Computed values

Within r2SCAN+SOC, electrons in Er3AlC in Pm-3m (remark: The undoped crystal's own electrons and holes change the coefficient by 10 μV/K or more up to 10²⁰ per cm³ at 300 K, up to 10²⁰ at 600 K and up to 10²¹ at 900 K, and the second set's often at heavier doping and lower temperature too. Those values hang on the overlap, and on giving electrons and holes the same relaxation time. r2SCAN can close a real gap. In the DFT code and without spin-orbit coupling, HSE06 gives these bands no gap) is found to have an absolute Seebeck coefficient S(T = 900 K) at doping level N = 1e+18 cm⁻³ of -29 uV/K, an absolute Seebeck coefficient S(T = 900 K) at doping level N = 1e+19 cm⁻³ of -30 uV/K, an absolute Seebeck coefficient S(T = 900 K) at doping level N = 1e+20 cm⁻³ of -40 uV/K and an absolute Seebeck coefficient S(T = 900 K) at doping level N = 1e+21 cm⁻³ of -76 uV/K. Conduction-band electrons in rhodium bismuth sulfide Rh3Bi2S2 in #12 was studied in r2SCAN+SOC (remark: The undoped crystal's own electrons and holes change the coefficient by 10 μV/K or more up to 10²¹ per cm³ at 300 K, up to 10²¹ at 600 K and up to 10²¹ at 900 K, and the second set's often at heavier doping and lower temperature too. Those values, of which some even have their sign reversed, hang on the overlap, and on giving electrons and holes the same relaxation time. r2SCAN can close a real gap), where its absolute Seebeck coefficient S(T = 900 K) at doping level N = 1e+18 cm⁻³ equals 1 uV/K, its absolute Seebeck coefficient S(T = 900 K) at doping level N = 1e+19 cm⁻³ equals 1 uV/K, its absolute Seebeck coefficient S(T = 900 K) at doping level N = 1e+20 cm⁻³ equals 1 uV/K and its absolute Seebeck coefficient S(T = 900 K) at doping level N = 1e+21 cm⁻³ equals 3 uV/K. Valence-band holes in defect-spinel Al2S3 was studied in r2SCAN+SOC, where its absolute Seebeck coefficient S(T = 900 K) at doping level N = 1e+18 cm⁻³ equals 701 uV/K, its absolute Seebeck coefficient S(T = 900 K) at doping level N = 1e+19 cm⁻³ equals 503 uV/K, its absolute Seebeck coefficient S(T = 900 K) at doping level N = 1e+20 cm⁻³ equals 303 uV/K and its absolute Seebeck coefficient S(T = 900 K) at doping level N = 1e+21 cm⁻³ equals 92 uV/K. Electrons in InGeS3 in C2/m was studied in r2SCAN+SOC (remark: The undoped crystal's own electrons and holes change the coefficient by 10 μV/K or more up to 10¹⁸ per cm³ at 900 K, and the second set's often at heavier doping and lower temperature too. Those values hang on the gap, and on giving electrons and holes the same relaxation time. r2SCAN usually makes a gap too narrow. HSE06 gives these bands a gap of 1.41 eV), where its absolute Seebeck coefficient S(T = 900 K) at doping level N = 1e+18 cm⁻³ equals -522 uV/K, its absolute Seebeck coefficient S(T = 900 K) at doping level N = 1e+19 cm⁻³ equals -414 uV/K, its absolute Seebeck coefficient S(T = 900 K) at doping level N = 1e+20 cm⁻³ equals -224 uV/K and its absolute Seebeck coefficient S(T = 900 K) at doping level N = 1e+21 cm⁻³ equals -71 uV/K. Conduction-band electrons in Li7Sn2 intermetallic in #65 was studied in r2SCAN+SOC (remark: The undoped crystal's own electrons and holes change the coefficient by 10 μV/K or more up to 10²¹ per cm³ at 300 K, up to 10²¹ at 600 K and up to 10²¹ at 900 K, and the second set's often at heavier doping and lower temperature too. Those values hang on the overlap, and on giving electrons and holes the same relaxation time. r2SCAN can close a real gap. HSE06 gives these bands no gap), where its absolute Seebeck coefficient S(T = 900 K) at doping level N = 1e+18 cm⁻³ equals -9 uV/K, its absolute Seebeck coefficient S(T = 900 K) at doping level N = 1e+19 cm⁻³ equals -9 uV/K, its absolute Seebeck coefficient S(T = 900 K) at doping level N = 1e+20 cm⁻³ equals -9 uV/K and its absolute Seebeck coefficient S(T = 900 K) at doping level N = 1e+21 cm⁻³ equals -7 uV/K. Valence-band holes in zircon-type ZrSiO4 was studied in r2SCAN+SOC, where its absolute Seebeck coefficient S(T = 900 K) at doping level N = 1e+18 cm⁻³ equals 823 uV/K, its absolute Seebeck coefficient S(T = 900 K) at doping level N = 1e+19 cm⁻³ equals 625 uV/K, its absolute Seebeck coefficient S(T = 900 K) at doping level N = 1e+20 cm⁻³ equals 428 uV/K and its absolute Seebeck coefficient S(T = 900 K) at doping level N = 1e+21 cm⁻³ equals 243 uV/K. Valence-band holes in SrCdBi2 intermetallic in #139 was studied in HSE06+SOC, where its absolute Seebeck coefficient S(T = 900 K) at doping level N = 1e+18 cm⁻³ equals -80 uV/K, its absolute Seebeck coefficient S(T = 900 K) at doping level N = 1e+19 cm⁻³ equals -79 uV/K, its absolute Seebeck coefficient S(T = 900 K) at doping level N = 1e+20 cm⁻³ equals -72 uV/K and its absolute Seebeck coefficient S(T = 900 K) at doping level N = 1e+21 cm⁻³ equals 29 uV/K. Within HSE06+SOC, conduction-band electrons in InZn2PN4 in #31 is found to have an absolute Seebeck coefficient S(T = 900 K) at doping level N = 1e+18 cm⁻³ of -479 uV/K, an absolute Seebeck coefficient S(T = 900 K) at doping level N = 1e+19 cm⁻³ of -284 uV/K and an absolute Seebeck coefficient S(T = 900 K) at doping level N = 1e+20 cm⁻³ of -116 uV/K. Electrons in NaLi2AsO4 in Pmn21 was studied in HSE06+SOC, where its absolute Seebeck coefficient S(T = 900 K) at doping level N = 1e+18 cm⁻³ equals -552 uV/K, its absolute Seebeck coefficient S(T = 900 K) at doping level N = 1e+19 cm⁻³ equals -355 uV/K and its absolute Seebeck coefficient S(T = 900 K) at doping level N = 1e+20 cm⁻³ equals -170 uV/K. Within r2SCAN+SOC, valence-band holes in copper molybdenum oxide Cu2MoO4 in #70 is found to have an absolute Seebeck coefficient S(T = 900 K) at doping level N = 1e+18 cm⁻³ of 697 uV/K, an absolute Seebeck coefficient S(T = 900 K) at doping level N = 1e+19 cm⁻³ of 500 uV/K, an absolute Seebeck coefficient S(T = 900 K) at doping level N = 1e+20 cm⁻³ of 304 uV/K and an absolute Seebeck coefficient S(T = 900 K) at doping level N = 1e+21 cm⁻³ of 124 uV/K. Valence-band holes in magnesium gallium tin nitride MgGa2SnN4 in #121 was studied in r2SCAN+SOC, where its absolute Seebeck coefficient S(T = 900 K) at doping level N = 1e+18 cm⁻³ equals 801 uV/K, its absolute Seebeck coefficient S(T = 900 K) at doping level N = 1e+19 cm⁻³ equals 603 uV/K, its absolute Seebeck coefficient S(T = 900 K) at doping level N = 1e+20 cm⁻³ equals 406 uV/K and its absolute Seebeck coefficient S(T = 900 K) at doping level N = 1e+21 cm⁻³ equals 215 uV/K. Within r2SCAN+SOC, valence-band holes in titanium selenide TiSe3 in #11 (remark: The undoped crystal's own electrons and holes change the coefficient by 10 μV/K or more up to 10¹⁹ per cm³ at 300 K, up to 10²⁰ at 600 K and up to 10²⁰ at 900 K, and the second set's often at heavier doping and lower temperature too. Those values, of which some even have their sign reversed, hang on the gap, and on giving electrons and holes the same relaxation time. r2SCAN usually makes a gap too narrow. HSE06 gives these bands a gap of 0.46 eV) is found to have an absolute Seebeck coefficient S(T = 900 K) at doping level N = 1e+18 cm⁻³ of -119 uV/K, an absolute Seebeck coefficient S(T = 900 K) at doping level N = 1e+19 cm⁻³ of -111 uV/K, an absolute Seebeck coefficient S(T = 900 K) at doping level N = 1e+20 cm⁻³ of -20 uV/K and an absolute Seebeck coefficient S(T = 900 K) at doping level N = 1e+21 cm⁻³ of 104 uV/K. Conduction-band electrons in magnesium palladium fluoride MgPdF6 in #163 was studied in r2SCAN+SOC, where its absolute Seebeck coefficient S(T = 900 K) at doping level N = 1e+18 cm⁻³ equals -873 uV/K, its absolute Seebeck coefficient S(T = 900 K) at doping level N = 1e+19 cm⁻³ equals -674 uV/K, its absolute Seebeck coefficient S(T = 900 K) at doping level N = 1e+20 cm⁻³ equals -476 uV/K and its absolute Seebeck coefficient S(T = 900 K) at doping level N = 1e+21 cm⁻³ equals -278 uV/K. Within r2SCAN+SOC, conduction-band electrons in praseodymium aluminum oxide PrAlO3 in #221 is found to have an absolute Seebeck coefficient S(T = 900 K) at doping level N = 1e+18 cm⁻³ of -584 uV/K, an absolute Seebeck coefficient S(T = 900 K) at doping level N = 1e+19 cm⁻³ of -387 uV/K, an absolute Seebeck coefficient S(T = 900 K) at doping level N = 1e+20 cm⁻³ of -199 uV/K and an absolute Seebeck coefficient S(T = 900 K) at doping level N = 1e+21 cm⁻³ of -64 uV/K. Conduction-band electrons in AlAgSiO4 in #82 was studied in HSE06+SOC, where its absolute Seebeck coefficient S(T = 900 K) at doping level N = 1e+18 cm⁻³ equals -539 uV/K, its absolute Seebeck coefficient S(T = 900 K) at doping level N = 1e+19 cm⁻³ equals -342 uV/K and its absolute Seebeck coefficient S(T = 900 K) at doping level N = 1e+20 cm⁻³ equals -159 uV/K. Conduction-band electrons in scandium tungsten nitride ScWN3 in #11 was studied in r2SCAN+SOC, where its absolute Seebeck coefficient S(T = 900 K) at doping level N = 1e+18 cm⁻³ equals -650 uV/K, its absolute Seebeck coefficient S(T = 900 K) at doping level N = 1e+19 cm⁻³ equals -453 uV/K, its absolute Seebeck coefficient S(T = 900 K) at doping level N = 1e+20 cm⁻³ equals -266 uV/K and its absolute Seebeck coefficient S(T = 900 K) at doping level N = 1e+21 cm⁻³ equals -130 uV/K.